First-principles data

Q: What does LAK on r²SCAN geometries give for a Zn atom (bonded to 4 O; 3.95 Å from the defect) at interstitial H (charge -1; as a hydroxyl; nearest metals Zn at 2.6 Å, Zn at 2.6 Å, Zn at 2.6 Å, Ga at 2.6 Å and Zn at 2.8 Å) in amorphous In-Ga-Zn oxide (In:Ga:Zn = 1:3:6) (remark: such values missed their lab check; a learned potential made the glass; it may ionize in a larger cell; metals trap two of the electrons, and in HSE06 such forms are almost never as stable as charge +1; includes a lasting rearrangement of the glass)?
A: The ⁶⁷Zn NMR quadrupolar coupling parameter C_Q is -25.8 MHz.